DFT results

[DFT-PBEsol] rutile SnO2 [P42/mnm], Cl migration by the interstitial mechanism, path: the lowest for long-range travel along one line, charge +1 (remark: a rival form or path lies close; not checked against measurements): lowest principal value of the migration dipole tensor, P_saddle − ⟨P_ground⟩ with the ground state averaged over its orientations (positive when it dilates the lattice) = -14.4 eV, middle eigenvalue of ΔP = P_saddle − ⟨P_ground state⟩, with ⟨ ⟩ the average over orientations (positive for lattice expansion) = -9.1 eV, highest principal value of the activation elastic dipole tensor (saddle point minus orientation-averaged ground state, positive for expansion) = 16.9 eV
[DFT-HSE06] monoclinic HfO2 [P21/c], Cr migration by the interstitial mechanism, path: the lowest for long-range travel along one line, charge +3 (remark: a rival form or path lies close; the supercell may bias an open shell's anisotropy; not checked against measurements): lowest principal value of the migration dipole tensor, P_saddle − ⟨P_ground⟩ with the ground state averaged over its orientations (positive when it dilates the lattice) = 1.8 eV, middle eigenvalue of ΔP = P_saddle − ⟨P_ground state⟩, with ⟨ ⟩ the average over orientations (positive for lattice expansion) = 13.8 eV, highest principal value of the activation elastic dipole tensor (saddle point minus orientation-averaged ground state, positive for expansion) = 22.6 eV
[DFT-HSE06] 4H-SiC [P63mc], B migration by the interstitial mechanism, path: the lowest for long-range travel within one plane, charge +1 (remark: not checked against measurements): lowest principal value of the migration dipole tensor, P_saddle − ⟨P_ground⟩ with the ground state averaged over its orientations (positive when it dilates the lattice) = 3.5 eV, middle eigenvalue of ΔP = P_saddle − ⟨P_ground state⟩, with ⟨ ⟩ the average over orientations (positive for lattice expansion) = 11.2 eV, highest principal value of the activation elastic dipole tensor (saddle point minus orientation-averaged ground state, positive for expansion) = 21.1 eV
[DFT-HSE06] rutile germanium dioxide [P4₂/mnm, No. 136], Na diffusing interstitially, path: the lowest for long-range travel along one line, charge +1 (remark: not checked against measurements): lowest principal value of the migration dipole tensor, P_saddle − ⟨P_ground⟩ with the ground state averaged over its orientations (positive when it dilates the lattice) = -0.9 eV, middle eigenvalue of ΔP = P_saddle − ⟨P_ground state⟩, with ⟨ ⟩ the average over orientations (positive for lattice expansion) = 1.7 eV, highest principal value of the activation elastic dipole tensor (saddle point minus orientation-averaged ground state, positive for expansion) = 1.7 eV
[DFT-r2SCAN] cubic indium oxide, V(In)-mediated Fe(In) diffusion, path: the lowest for long-range travel, charge -3 (remark: a rival form or path lies close; the supercell may bias an open shell's anisotropy; not checked against measurements): lowest principal value of the migration dipole tensor, P_saddle − ⟨P_ground⟩ with the ground state averaged over its orientations (positive when it dilates the lattice) = -7.9 eV, middle eigenvalue of ΔP = P_saddle − ⟨P_ground state⟩, with ⟨ ⟩ the average over orientations (positive for lattice expansion) = 2.0 eV, highest principal value of the activation elastic dipole tensor (saddle point minus orientation-averaged ground state, positive for expansion) = 4.4 eV
[DFT-HSE06] alpha-Al2O3 [R-3c], N migration by the interstitial mechanism, path: the lowest for long-range travel, charge +3 (remark: depends on the cell's size; not checked against measurements): lowest principal value of the migration dipole tensor, P_saddle − ⟨P_ground⟩ with the ground state averaged over its orientations (positive when it dilates the lattice) = -8.6 eV, middle eigenvalue of ΔP = P_saddle − ⟨P_ground state⟩, with ⟨ ⟩ the average over orientations (positive for lattice expansion) = 7.8 eV, highest principal value of the activation elastic dipole tensor (saddle point minus orientation-averaged ground state, positive for expansion) = 26.7 eV
[DFT-r2SCAN] alpha-germanium, S diffusing interstitially, path: the lowest for long-range travel, charge 0 (remark: this method missed its lab check): lowest principal value of the migration dipole tensor, P_saddle − ⟨P_ground⟩ with the ground state averaged over its orientations (positive when it dilates the lattice) = -2.5 eV, middle eigenvalue of ΔP = P_saddle − ⟨P_ground state⟩, with ⟨ ⟩ the average over orientations (positive for lattice expansion) = -0.1 eV, highest principal value of the activation elastic dipole tensor (saddle point minus orientation-averaged ground state, positive for expansion) = 8.8 eV
[DFT-r2SCAN] wurtzite aluminum nitride, Ca diffusing interstitially, path: the lowest for long-range travel within one plane, charge +2 (remark: not checked against measurements): lowest principal value of the migration dipole tensor, P_saddle − ⟨P_ground⟩ with the ground state averaged over its orientations (positive when it dilates the lattice) = -6.9 eV, middle eigenvalue of ΔP = P_saddle − ⟨P_ground state⟩, with ⟨ ⟩ the average over orientations (positive for lattice expansion) = -6.4 eV, highest principal value of the activation elastic dipole tensor (saddle point minus orientation-averaged ground state, positive for expansion) = 7.6 eV